First-principles data

Crystal, Space group, Case, Theory, Remark, Surface formation energy [J/m^2]
cubic Cs₂CrF₆(110) slab, Fm-3m, 9.4 Å thick film, SevenNet-l3i5 (machine-learned potential), -, 0.15
rhombohedral CoNi₂Al₄(0001) slab, R-3m, 6.5 Å thick film, rev-vdW-DF2, doubtful: it includes the strain energy of another functional's geometry, 1.83
tetragonal PdPtGe(100) slab, P4/nmm, 3.8 Å thick film, r2SCAN, -, 1.30
orthorhombic HfZr₂Rh₂NiAl₃(010) slab, Amm2, 12.1 Å thick film, PBEsol, -, 2.24
trigonal PtAu₂(11-20) slab, P-3m1, 7.1 Å thick film, GAM, doubtful: it includes the strain energy of another functional's geometry, 1.03
monoclinic Mg₄Co(001) slab, C2/c, 3.9 Å thick film, HISS, doubtful: it includes the strain energy of another functional's geometry, 0.82
tetragonal YSc₂Ir₃(110) slab, P4/mmm, 6.8 Å thick film, HSE06, doubtful: it includes the strain energy of another functional's geometry, 1.89
monoclinic Ag₇Cu₂(100) slab, C2/m, 17.3 Å thick film, EAM (force field), -, 1.13
orthorhombic IrIn₂O₆(001) slab, Pnnm, 13.1 Å thick film, PBEsol, -, 1.33
tetragonal Pt₂Ni₅(001) slab, I4/mmm, 12.0 Å thick film, SevenNet-l3i5 (machine-learned potential), -, 1.66
tetragonal Y₄AgAl₃(110) slab, P4/mmm, 12.6 Å thick film, PET-MAD-S 1.6 (machine-learned potential), -, 1.17
orthorhombic Ti₄NiAl₇(001) slab, Immm, 12.0 Å thick film, r2SCAN, -, 1.81